Computed values

[SG4] ZnCd3Hg2Se4Te2 in Cm (remark: doubtful: it includes the strain energy of another functional's geometry): mixing enthalpy with respect to P3m1 Cd2HgSe2Te and P3m1 Zn2HgSe2Te = 6.691 meV atom⁻¹